Simulation summary

undercoordinated Si site (one dangling bond, three bonds to Si) occupied by P instead of Si near the interface between a film of Si2N2O and its Si(001) substrate, 1.0 Å into the Si from interface 2
functional: HSE06
remark: one site in one model
net spin magnetic moment in charge state 0: 0.00 μB
d_min of the P atom (bond to Si, q = 0): 2.324 angstrom
atomic charge of P in the intrinsic atomic orbital basis, charge state 0: -0.26 e

a single Nb adatom at a B step (with a triangular microfacet) of Ir(111)
functional: r2SCAN+rVV10
remark: this method missed its lab check on metal adatoms; the program warned about an electronic state
adsorption energy at the base of the step, with respect to an isolated atom (negative means binding): -8.140 eV

amorphous CaMgSi2O6, reaction Ca-O + HF → Ca-F + H-O of one molecule with one Ca-O bond, at one 2.36 Å bond picked as typical, with the attacked Ca bonded to 6 O, and the leaving O to 1 Si, 1 Mg and 1 Ca at angles of 104° and 129° to the bond, in the product
functional: r2SCAN+rVV10
remark: a learned potential made the glass; other bonds change too; the attacked bond doesn't fully break
Bader charge on Ca at the site of attack: 1.65 e
Bader charge q(O) of the leaving atom: -1.53 e
net atomic charge of the molecule's F from Bader analysis: -0.87 e
net atomic charge of the transferred H from Bader analysis: 0.67 e

initially bare Si0.5Ge0.5(100), with buckled dimers (p(2×2)), after adsorbing 9.8 Cl per nm², 1.23 nm² cell
functional: RPBE//r2SCAN+rVV10
remark: a rebuilt layer, which a real surface needn't reach; one random arrangement of the alloy; r2SCAN+rVV10 missed its lab check on level shifts
shift of the vacuum level from the unmodified surface, relative to the potential deep in the slab: 0.39 eV

the aqueous cleavage of the Si-C bond of Si(OSiH3)2(OH)-CH3 (a cluster model of a low-k organosilicate) by H3PO4, 3 further explicit waters, etchant at 1 mol/L, direct path with no adduct
functional: ωB97M-V/C-PCM//B3LYP-D4
remark: this method missed its lab check; the change with temperature is unreliable
log10 of the Eyring rate constant per bond (s⁻¹) at 80 °C and 1 M etchant: -17.8
log10 of the Eyring rate constant per bond (s⁻¹) at 160 °C and 1 M etchant: -14.3

alpha-Al2O3, substitutional germanium impurity at the aluminum site, net spin 0 μB at charge +1 and 1 μB at charge 0
functional: HISS
remark: one charge is never the lowest (negative U); such values missed their lab check
lattice relaxation energy in charge state +1, starting from the relaxed structure of charge state 0: 2.24 eV
dimensionless Huang–Rhys coupling constant S for the defect relaxing in charge state +1 from its charge 0 geometry: 30
accepting-mode phonon energy ħΩ for charge state +1, along the +1/0 configuration coordinate: 69 meV
lattice relaxation energy in charge state 0, starting from the relaxed structure of charge state +1: 2.27 eV
dimensionless Huang–Rhys coupling constant S for the defect relaxing in charge state 0 from its charge +1 geometry: 33
accepting-mode phonon energy ħΩ for charge state 0, along the +1/0 configuration coordinate: 64 meV

interstitial-type F defect near the boundary of non-crystalline Al2O3 on non-crystalline InGaZnO4, 0.2 Å into the amorphous Al2O3 from interface 1, bonded to 2 Al at charge +1, bonded to 3 Al at charge -1, Fermi level at the VBM of amorphous InGaZnO4, against F2 molecules
functional: HSE06
remark: one site in one model; includes a wider rearrangement of the stack; not checked against measurements
formation energy of the defect with charge q = 0: -0.84 eV

interstitial O in amorphous InGaZnO4, at a site where it rests at charge 0 as a peroxide ion, with O bonded to Ga at 1.88 Å, Zn at 2.07 Å, and O bonded to Zn at 2.00 Å, Zn at 2.22 Å
functional: r2SCAN
remark: a learned potential made the glass; not checked against measurements, and a related check on crystals missed; the RPA puts such levels lower in energy; one site in one model; includes a lasting rearrangement of the glass
Ec − ε(0/−2): 1.01 eV